Simulation summary

| Compound | Space group | System | Method | Remark | Result |
|---|---|---|---|---|---|
| CdTe | F4̄3m, no. 216 | vacancy Frank partial, Burgers vector 1/3⟨111⟩, line along ⟨110⟩, fault plane (111), lowest core structure found, dipole array with cores 22 Å apart | dielectric-dependent r²SCAN hybrid on r²SCAN geometries | the same calculation in HSE06 missed its lab check | highest occupied level relative to the bulk VBM, over both cores (bulk band gap 1.82 eV) 0.86 eV; lowest unoccupied state above the bulk valence band maximum, over both dislocation cores, for a bulk band gap of 1.82 eV 1.79 eV |
| amorphous InGaZnO4 | - | O atom (bonded to 1 In, 1 Ga and 1 Zn; 2.67 Å from the defect) at an O vacancy holding one H (charge +1; as H on metal; the missing O was bonded to 3 In and 1 Zn; nearest metals In at 2.1 Å, In at 2.3 Å, In at 2.4 Å, Zn at 2.4 Å and Zn at 3.0 Å) | HSE06 on r²SCAN geometries | such values missed their lab check; a learned potential made the glass | nuclear quadrupole coupling constant C_Q of ¹⁷O 3.34 MHz |
| gas-phase reaction LaCp2(SiMe3) → LaCp2 + SiMe3 | - | - | a collision-limit estimate on ωB97M-V//PBE0-D3(BJ) | not checked against measurements | upper bound on log10(k∞/s⁻¹) at 200 °C -7.7; upper bound on log10(k∞/s⁻¹) at 300 °C -3.1; upper bound on log10(k∞/s⁻¹) at 400 °C 0.2 |
| the aqueous cleavage of the Ga-O bond of Ga(OH)2(H2O)-OSn(OH)3 (a cluster model of an oxide of In, Ga, Zn or Sn, such as IGZO or ITO) by acid hydrolysis with H3O⁺ | - | 3 further explicit waters, etchant at 1 mol/L, hydrolysis | ωB97M-V/C-PCM//B3LYP-D4 | this method missed its lab check; includes the metal's uptake of water; the metal may hold too few waters; forms with a further bridge, which can be much lower, were left out | ΔG(separated reactants → reactant complex) at 25 °C -77.8 kJ mol⁻¹; ΔGTS relative to the free reactants for Ga–O bond scission at 25 °C -13.7 kJ mol⁻¹; Gibbs free energy of the product complex relative to the separated reactants at 25 °C -30.3 kJ mol⁻¹ |
| amorphous Ga-Zn-O with Ga:Zn = 5:1 | - | Ga atom (neighbours O at 1.84, 1.87 and 1.88 Å; H at 1.52 Å; nearest metal Zn at 2.94 Å; 1.52 Å from the defect) at an O vacancy holding one H (charge -1; as H on metal; the missing O was bonded to 3 Ga; nearest metals Ga at 1.5 Å, Ga at 1.7 Å, Ga at 2.1 Å, Ga at 3.2 Å and Ga at 3.4 Å) | r²SCAN ΔSCF | not checked against measurements; a learned potential made the glass; metals trap two of the electrons, and in HSE06 such forms are almost never as stable as charge +1; without the cell's charged background, about 0.2 eV higher per unit of positive charge | ΔBE(Ga 2p) relative to the Ga mean in the defect-free film -0.64 eV |
| Cu | - | vacancy-mediated gold diffusion on the copper sublattice, path: the lowest for long-range travel | r²SCAN | - | migration energy ΔEm 0.80 eV |
| gaseous Rh(OAc)⁻ | - | quartet, anion of: (acetato)rhodium | r²SCAN-D4//ωB97X-D3(BJ) | the doublet is spin-contaminated, so the true gap may differ much; a ground state's spin is unsure | doublet–quartet electronic energy gap (ED − EQ) 0.12 eV |
| the gas-phase dissociative electron attachment e⁻ + GaMe(NMe2) → Ga(NMe2) + CH3⁻ | - | - | CCSD(T)//ωB97X-D3(BJ) | not checked against measurements | reaction threshold energy from thermochemistry at 0 K 1.04 eV |
| tetragonal (P42/nmc) ZrO2 with Ge on 12.5% of the cation sites, with the dopants clustered on neighbouring sites | - | stress-free, Zr28Ge4O64 cell | PBEsol | not checked against measurements | mean high-frequency relative permittivity 5.46 |
| LiAl₃ | Pm3̄m, no. 221 | disorder due to antisite defects, long-range order parameter 0.74, where 1 is ordered and 0 random | PBEsol | - | mass per unit volume 2.26 g/cm^3; volume change relative to the perfect crystal with the same number of lattice sites (uncertainty at least 0.5 percentage points) 1.0 % |
| GaP | F-43m | Al on Ga's site at the antiphase boundary on (110), after sliding sideways from the ideal structure, charge 0, relative to its site in the bulk | PBEsol on rescaled r²SCAN geometries (VASP) | not checked against measurements | E_seg (0.9 Å from the fault midplane, coordinated by 3 P + 1 Ga) 0.297 eV; E_seg (2.9 Å from the fault midplane, coordinated by 4 P) 0.011 eV; E_seg (4.9 Å from the fault midplane, coordinated by 4 P) 0.003 eV |
| the gas-phase dissociative electron attachment e⁻ + InCl2(dmp) → InCl(dmp)⁻ + Cl | - | dmp: 3-dimethylaminopropyl | ωB97M-V//ωB97X-D3(BJ) | not checked against measurements | reaction threshold energy from thermochemistry at 0 K 2.59 eV |